Simulation summary

Q: What does r2SCAN give for CrMo2ZrN4 (P3m1, No. 156)?
A: The density of electronic states g(E) within roughly 0.2 eV on either side of the Fermi level is 0.323 states/eV per atom, the spin polarization near the Fermi level is 5.06 % and the largest local magnetic moment (spin contribution) is 2.681 μ_B.

Task: estimate the vdW-DF3-opt2 result for ZnN (F-43m).
Answer: density of electronic states g(E) within roughly 0.2 eV on either side of the Fermi level 0.765 states/eV per atom, average Fermi velocity 4.579 10⁵ m/s, Voigt–Reuss–Hill shear modulus 22.08 GPa, Young's modulus E in the Hill approximation 63.00 GPa, elastic constant C11 152.6 GPa and elastic constant C12 138.2 GPa

Q: What does SOGGA give for ZnSn2PbTe4 (P4mm, No. 99)?
A: The density of electronic states g(E) within roughly 0.2 eV on either side of the Fermi level is 0.236 states/eV per atom.

Task: estimate the LDA (VWN) result for SnSTe (P2/m, No. 10).
Answer: density of electronic states g(E) within roughly 0.2 eV on either side of the Fermi level 0.222 states/eV per atom

Q: What does r2SCAN give for Zn5Ag (Cmmm, No. 65) (-1.2% biaxial strain in the (001) plane)?
A: The density of electronic states g(E) within roughly 0.2 eV on either side of the Fermi level is 0.282 states/eV per atom and the average in-plane stress (tensile positive) is -1.774 GPa.

Q: What does PBEsol give for θ-Ni2Si (P63/mmc)?
A: The density of electronic states g(E) within roughly 0.2 eV on either side of the Fermi level is 0.552 states/eV per atom.

Q: What does PBEsol give for Ni3Au4 (I4/mmm) (-2.4% uniaxial strain along [100])?
A: The density of electronic states g(E) within roughly 0.2 eV on either side of the Fermi level is 0.961 states/eV per atom, the spin polarization near the Fermi level is -39.40 %, the largest local magnetic moment (spin contribution) is 0.504 μ_B, the E_strain is 1.198 meV/atom and the uniaxial normal stress (compression negative) is -1.348 GPa.

Q: What does vdW-DF3-opt2 give for V3B2 (P4/mbm, No. 127) (-1.6% biaxial strain in the (001) plane)?
A: The density of electronic states g(E) within roughly 0.2 eV on either side of the Fermi level is 0.335 states/eV per atom, the E_strain is 9.470 meV/atom and the average in-plane stress (tensile positive) is -10.10 GPa.

Task: estimate the r2SCAN+SOC result for AgCu3Al3 (I4mm).
Answer: density of electronic states g(E) within roughly 0.2 eV on either side of the Fermi level 0.194 states/eV per atom

Q: What does v2-sregTM give for K2N2Cl (C2/m, No. 12)?
A: The density of electronic states g(E) within roughly 0.2 eV on either side of the Fermi level is 0.526 states/eV per atom.

Q: What does WC give for Au2SmGe2 (I4/mmm, No. 139)?
A: The density of electronic states g(E) within roughly 0.2 eV on either side of the Fermi level is 1.883 states/eV per atom, the spin polarization near the Fermi level is 83.91 % and the largest local magnetic moment (spin contribution) is 5.590 μ_B.

Q: What does r2SCAN give for Al2W5C3 (R-3m, No. 166) (-1.5% biaxial strain in the (11-20) plane)?
A: The density of electronic states g(E) within roughly 0.2 eV on either side of the Fermi level is 0.590 states/eV per atom, the E_strain is 8.522 meV/atom and the average in-plane stress (tensile positive) is -6.931 GPa.

Q: What does HSE06 give for Al4Ni2CuMn (P4/mmm, No. 123)?
A: The density of electronic states g(E) within roughly 0.2 eV on either side of the Fermi level is 0.250 states/eV per atom, the spin polarization near the Fermi level is -6.45 % and the largest local magnetic moment (spin contribution) is 3.422 μ_B.

Task: estimate the HSE06 result for Cu2AuCd3Mg2 (C222, No. 21).
Answer: density of electronic states g(E) within roughly 0.2 eV on either side of the Fermi level 0.222 states/eV per atom

Q: What does BLYP give for BiIn2Sr2 (Cmmm, No. 65)?
A: The density of electronic states g(E) within roughly 0.2 eV on either side of the Fermi level is 0.530 states/eV per atom.

Q: What does r2SCAN give for Mn2MoN (R3m) (+2% biaxial strain in the (11-20) plane, other dimensions held)?
A: The density of electronic states g(E) within roughly 0.2 eV on either side of the Fermi level is 0.758 states/eV per atom, the average Fermi velocity is 2.663 10⁵ m/s, the spin polarization near the Fermi level is -5.79 % and the largest local magnetic moment (spin contribution) is 2.937 μ_B.

Task: estimate the LDA result for Mo4W2Nb (C2/m, No. 12) (at 12 GPa).
Answer: density of electronic states g(E) within roughly 0.2 eV on either side of the Fermi level 0.491 states/eV per atom

Task: estimate the TPSS result for GeSb2Se2Te2 (R-3m).
Answer: density of electronic states g(E) within roughly 0.2 eV on either side of the Fermi level 0.469 states/eV per atom

Q: What does r2SCAN give for WHfS3Se (R3m, No. 160)?
A: The density of electronic states g(E) within roughly 0.2 eV on either side of the Fermi level is 0.238 states/eV per atom.

Task: estimate the GAM result for V4W5 (I4/mmm).
Answer: density of electronic states g(E) within roughly 0.2 eV on either side of the Fermi level 0.848 states/eV per atom

Q: What does HSE06 give for Co2Mg2Si (P4/mbm, No. 127)?
A: The density of electronic states g(E) within roughly 0.2 eV on either side of the Fermi level is 0.322 states/eV per atom.

Q: What does mBEEF give for AlPtSr2 (R3m, No. 160) (+2.4% biaxial strain in the (0001) plane)?
A: The density of electronic states g(E) within roughly 0.2 eV on either side of the Fermi level is 0.822 states/eV per atom, the average Fermi velocity is 4.432 10⁵ m/s and the average in-plane stress (tensile positive) is 1.588 GPa.

Task: estimate the r2SCAN result for Al4Pt2Ti (R-3m, No. 166) (+1.5% biaxial strain in the (11-20) plane, other dimensions held).
Answer: density of electronic states g(E) within roughly 0.2 eV on either side of the Fermi level 0.463 states/eV per atom, spin polarization near the Fermi level 57.54 %, largest local magnetic moment (spin contribution) 0.752 μ_B, E_strain 6.809 meV/atom and average in-plane stress (tensile positive) 4.771 GPa

Task: estimate the SG4 result for InZr2N (R3m, No. 160) (on the lattice of Ti2InN).
Answer: density of electronic states g(E) within roughly 0.2 eV on either side of the Fermi level 0.393 states/eV per atom and average Fermi velocity 4.059 10⁵ m/s

Task: estimate the PBEsol result for UGeSe (I4/mmm, No. 139).
Answer: density of electronic states g(E) within roughly 0.2 eV on either side of the Fermi level 1.699 states/eV per atom, spin polarization near the Fermi level 72.59 % and largest local magnetic moment (spin contribution) 1.759 μ_B
In experiments on it, the ordered moment is 0.3 μB (UGeTe type, for U).

Task: estimate the r2SCAN result for ZnFeBa2N (P4/mmm, No. 123) (remark: not the ground state; doubtful).
Answer: density of electronic states g(E) within roughly 0.2 eV on either side of the Fermi level 0.680 states/eV per atom, Voigt–Reuss–Hill shear modulus 30.04 GPa, Young's modulus E in the Hill approximation 76.82 GPa, elastic constant C11 101.4 GPa, elastic constant C12 17.16 GPa and elastic constant C13 21.05 GPa

Task: estimate the LDA result for CuAu3Sc4 (P4/mmm, No. 123).
Answer: density of electronic states g(E) within roughly 0.2 eV on either side of the Fermi level 0.797 states/eV per atom

Task: estimate the r2SCAN+D3(BJ) result for AsP3 (R3m, No. 160) (-2.25% biaxial strain in the (0001) plane, other dimensions held).
Answer: density of electronic states g(E) within roughly 0.2 eV on either side of the Fermi level 0.201 states/eV per atom, average Fermi velocity 6.355 10⁵ m/s and average in-plane stress (tensile positive) -4.753 GPa

Task: estimate the r2SCAN+D3(BJ) result for B3N2Sb (Fmm2, No. 42).
Answer: density of electronic states g(E) within roughly 0.2 eV on either side of the Fermi level 0.153 states/eV per atom

Task: estimate the r2SCAN result for Ga3CoSc3Ge2 (P-62m, No. 189) (+1.5% uniaxial strain along [1-100]).
Answer: density of electronic states g(E) within roughly 0.2 eV on either side of the Fermi level 0.295 states/eV per atom, E_strain 1.827 meV/atom and uniaxial normal stress (compression negative) 2.309 GPa

Task: estimate the vdW-DF result for Ti2CuAl (P21/m) (-1.2% uniaxial strain along [100]).
Answer: density of electronic states g(E) within roughly 0.2 eV on either side of the Fermi level 0.755 states/eV per atom

Q: What does r2SCAN give for Co3AgAl4 (P4/mmm) (at 1.5 GPa)?
A: The density of electronic states g(E) within roughly 0.2 eV on either side of the Fermi level is 0.449 states/eV per atom.